DFT results

1. Mg4Pt5Al (space group P4/mmm), neutral Pt-on-Mg antisite (site 1 of 2), 40-atom cell, from the pure elements: BEEF-vdW (remark: doubtful: it includes the strain energy of another functional's geometry) formation energy 1.45 eV
2. orthorhombic ordered TiI2.5Br0.5 (space group Amm2, no. 38): rev-vdW-DF2 formation energy per atom -1.21 eV/atom
3. monoclinic Ta2Nb9 (space group C2/m, no. 12), (001) face, 12.4 Å slab: r2SCAN average nearest-neighbor distance 2.726 Å, slab thickness between the outermost nuclei 11.22 Å, minimum distance between any two atoms 2.587 Å
4. Cr2As (space group P4/nmm), (100) surface, 10.5 Å film: r2SCAN work function 4.12 eV
5. rhombohedral In3Ga2PSb4 (space group R3m, no. 160): MACE-MPA-0 (machine-learned potential) GH 20.38 GPa, E_Hill 53.14 GPa, elastic stiffness coefficient c11 78.49 GPa, elastic stiffness coefficient c12 32.69 GPa, elastic stiffness coefficient c13 24.55 GPa, elastic stiffness coefficient c33 85.12 GPa
6. BaZnP, (010) surface slab, ~12 Å thick, indexed on the ordered crystal's axes, outermost Zn replaced by Cd: HSE06 calculated minimum direct band gap 0.780 eV
7. monoclinic Zr2Mo3Si4 (space group P21/c, no. 14), neutral Zr vacancy defect, supercell size: 36 atoms, reference: pure elements: PET-OMAD-S (machine-learned potential) formation energy 3.41 eV
8. CsRbCd2P2 (space group P-3m1), Ge substituting for P, 1 in 8: r²SCAN+rVV10 (remark: doubtful: the moment doesn't fit the electron count, so bands are partly filled on this k-mesh) cell spin magnetic moment 0.556 μ_B, maximum spin magnetic moment on a single atom 0.177 μ_B
9. monoclinic GeSiC3 (space group Cm, no. 8): HISS density of states within about 0.4 eV of the Fermi energy 0.058 states/eV per atom
10. CaLa2O2 (space group I4/mmm), (101) surface, 12.0 Å film: LDA specific surface energy 0.70 J m-2
11. cubic LiZrRhPb (space group F-43m, no. 216): PBEsol calculated minimum direct band gap 1.806 eV
12. tetragonal ZrTiSi (space group P4/nmm, no. 129), neutral N interstitial defect, supercell size: 24 atoms, reference: pure elements: PBEsol formation energy -2.62 eV